Simulation summary

DD-RSH-CAM with spin-orbit coupling gives Ba(BF4)F [#4] an offset of the lowest direct gap above the band gap calculated with DD-RSH-CAM of 0.00 eV.
r2SCAN gives Mg2ZrO4 [R-3m] a mean atomic volume of 11 Å^3/atom.